DFT results

TaRu2 (space group I41/amd), (001) surface, 18.0 Å film; HSE06; vacuum work function 5.03 eV
Ba$_{2}$IrPtGe (space group #129); HSE06; E$_{form}$ -0.73 eV atom⁻¹
MnCrGa (space group #42); r²SCAN (remark: doubtful); excess enthalpy over a mechanical mixture of I4/mmm Mn$_{2}$Ga and I4/mmm Cr$_{2}$Ga -25.05 meV/atom
BaSr$_{3}$Ir$_{2}$O$_{8}$ (space group #38); PBEsol; E$_{form}$ -2.03 eV atom⁻¹
CoNi$_{8}$ (space group #139), Li$_\text{Ni}$ (next to 1 Co and 11 Ni), sublattice concentration 1/24; r²SCAN; average DOS within approximately ±0.4 eV of the Fermi level 1.031 states/eV per atom; electron spin polarization in an energy window around E$_{F}$ -72.95 %; net spin magnetisation per cell 22.43 μB; highest spin moment of any atom 2.071 μB
NaAlSe$_{2}$(110) (space group #122), film thickness 11.7 Å; r²SCAN; surface energy 0.48 J/m2
Sr$_{2}$Ir$_{4}$ZnSn$_{3}$ (space group #115), Ir$_\text{Sn}^{×}$ (4-fold site), pure-element reservoirs, 30-atom supercell; rev-vdW-DF2 (remark: doubtful: it includes the strain energy of another functional's geometry); formation energy E$_{f}$ 0.85 eV
monoclinic V$_{6}$C$_{5}$(110) (space group #12), film thickness 4.2 Å; HSE06; average DOS within approximately ±0.2 eV of the Fermi level 0.351 states/eV per atom